Computed values

r2SCAN+rVV10 predicts that one H2O molecule on free-standing monolayer h-BN with a triangular nine-atom hole (six B and three N) whose 9 rim atoms each carry one H (in its well within the opening) has a shortest distance from the molecule's H to the sheet's H of 2.03 Å, a longest O-H bond length in the molecule of 0.976 Å, a pore expansion ⟨Δr∥⟩ (mean in-plane displacement of the nearest atoms, positive away from the guest) of 0.01 Å, a maximum atomic displacement Δr_max within the membrane of 0.21 Å and a total spin magnetic moment of 0.00 Bohr magnetons.